First-principles data

Within DFT (r2SCAN), Zr4InN (space group P2/m) is found to have a formation energy of -0.8 eV per atom.
Within DFT (r2SCAN), Ru6WV5 (space group P2/m) is found to have an electrons per atom (filled shells, V 3d) of 3.8, a band centre from the Fermi level (filled shells, V 3d) of -2.43 eV, an electrons per atom (filled shells, W 5d) of 4.9, a band centre from the Fermi level (filled shells, W 5d) of -3.14 eV, an electrons per atom (filled shells, Ru 4d) of 7.3 and a band centre from the Fermi level (filled shells, Ru 4d) of -3.17 eV.
Within hybrid DFT (HSE06), lead diiodate (space group P21/c) is found to have a computed band gap of 4.5 eV.
Fr3IrH6 (space group Fm-3m) was studied in DFT (r2SCAN), where its field gradient Vzz (Ir) equals 0.00 ×10²¹ V/m², its field gradient Vzz (H) equals 1.31 ×10²¹ V/m², its field gradient's asymmetry (H) equals 0.00, its quadrupole coupling size (H) equals 0.091 MHz and its highest NQR line (H) equals 0.068 MHz.
Within r2SCAN+U, Np3CaRb4O12 (space group Im-3m) is found to have a sizes of spin moments (with spin-orbit coupling, Np) of 0.92 μB.
Sc5SiSe4 (space group I4/m) was studied in DFT (r2SCAN), where its interband ε2 (3 eV) equals 7.3 and its interband ε2 (5 eV) equals 7.1.
Within hybrid DFT (HSE06), Al2SrH8 (space group C2/m) is found to have a computed least direct gap of 5.18 eV and a computed band gap with spin-orbit coupling of 4.63 eV.
Within r2SCAN+rVV10, iodine(III) fluoride (space group Pnma) is found to have an electron mass (along b) of 0.73 m_e, an electron mass (along a) of 1.9 m_e and an electron mass (along c) of 1.9 m_e.
Al2Fe3Si (space group P63/mmc) was studied in DFT (r2SCAN), where its reflectance (450 nm) equals 55 %, its reflectance (550 nm) equals 52 %, its reflectance (633 nm) equals 52 % and its reflectance (650 nm) equals 52 %.
Within DFT (r2SCAN), MnTl2K2O6 (space group C2/m) is found to have a mean Bader basin volume (K) of 19.1 Å³, a mean Bader basin volume (Tl) of 16.4 Å³, a mean Bader basin volume (Mn) of 6.9 Å³ and a mean Bader basin volume (O) of 14.5 Å³.
Ho3ScO6 (space group R-3) was studied in DFT (r2SCAN), where its electrons per atom (filled shells, Ho 5d) equals 1.2, its band centre from the valence band top (filled shells, Ho 5d) equals -2.03 eV, its electrons per atom (filled shells, Sc 3d) equals 1.2, its band centre from the valence band top (filled shells, Sc 3d) equals -2.02 eV, its electrons per atom (filled shells, O 2p) equals 4.9 and its band centre from the valence band top (filled shells, O 2p) equals -1.46 eV.
Pb2K3Cl8 (space group P-1) was studied in r2SCAN+rVV10, where its mean Bader basin volume (K) equals 21.4 Å³, its mean Bader basin volume (Pb) equals 22.6 Å³ and its mean Bader basin volume (Cl) equals 35.3 Å³.
Ga3ZnPd4Ba2 (space group P-4m2) was studied in DFT (r2SCAN), where its resistivity times mean free path along worst axis equals 27.2 ×10⁻¹⁶ Ω m².
Within DFT (r2SCAN), the 99Ru Mössbauer spectrum of Ga3RuHf3 (space group Cmcm) is found to have an isomer shift against Ru metal (Ru) of -0.23 mm/s, a quadrupole coupling (Ru) of 0.43 mm/s, a field gradient Vzz (Ru) of 5.51 ×10²¹ V/m² and a field gradient's asymmetry (Ru) of 0.75.
Within DFT (r2SCAN), Ru3Nb2Si2 (space group R3m) is found to have a bulk over shear modulus of 2.30, a longitudinal sound speed of 6.66 km/s, a transverse sound speed of 3.49 km/s, a mean sound speed of 3.91 km/s, a Debye temperature of 468 K and a minimum lattice thermal conductivity of 1.2 W/(m K).
Within DFT (r2SCAN), Ti3Ni3Pd (space group P63/m) is found to have a nearest neighbours (Ti–Ni) of 2.37 Å and a nearest neighbours (Ti–Pd) of 2.71 Å.
Co6TiAs4 (space group P-6m2) was studied in DFT (r2SCAN), where its electrons per atom (filled shells, As 4p) equals 3.7 and its band centre from the Fermi level (filled shells, As 4p) equals -5.31 eV.
Within DFT (r2SCAN), Ni4Sr3Ge4 (space group I-43m) is found to have a net magnetic moment of 0.2 μB per atom.
GaAg2Y (space group P63/mmc) was studied in DFT (r2SCAN), where its interband ε2 (0.5 eV) equals 75, its interband ε2 (0.75 eV) equals 32, its interband ε2 (1 eV) equals 22, its interband ε2 (1.25 eV) equals 15, its interband ε2 (1.5 eV) equals 8.9 and its interband ε2 (2 eV) equals 13.
Within DFT (r2SCAN), ZnAg3 (space group C2/m) is found to have a resistivity times mean free path along worst axis of 9.69 ×10⁻¹⁶ Ω m².
C9H6O2 (space group P-1) was studied in r2SCAN+rVV10, where its shear modulus equals 5.9 GPa, its Young's modulus equals 15.5 GPa, its Poisson ratio equals 0.31, its density equals 1.47 g/cm³, its hydrostatic bulk modulus equals 11.9 GPa and its universal anisotropy index equals 5.6.
AuPt2RhMg4 (space group R-3m) was studied in DFT (r2SCAN), where its states at the Fermi level equals 0.46 per eV per atom.
Within r2SCAN shifted to the HSE06 gap, BaNd2Mo4O16 (space group C2/c) is found to have a refractive index at 589 nm (along b) of 2.10, a refractive index at 589 nm (at 44° from a) of 2.10 and a refractive index at 589 nm (at 45° from c) of 2.12.
SrPd3Ge2 (space group Imma) was studied in DFT (r2SCAN), where its absorption of a small sphere in water (400 to 700 nm) equals 20 μm²/μm³ and its absorption of a small sphere in water (700 to 1350 nm) equals 8.6 μm²/μm³.